| formula | space group | case | method | surface energy [J/m²] |
|---|---|---|---|---|
| Ag8Cu | P-31m | (0001) surface, 13.9 Å film | MEAM (force field) | 0.84 |